DFT results

Within PET-OMat-S (machine-learned potential), Ca2SF2 [No. 164] is found to have a frequency of the lowest Γ-point optical mode (negative values denote imaginary frequencies) of 147.4 cm-1.
LuKTe2 [No. 166] was studied in PBEsol+U, where its hole effective mass (harmonic mean over directions) equals 0.284 m₀.
Within rVV10, WNbS4 [P-6m2] is found to have a ΔHf of -1.02 eV atom⁻¹.
Mg5SrN2Sb2 [No. 139] was studied in PBEsol, where its θD^el equals 449.2 K.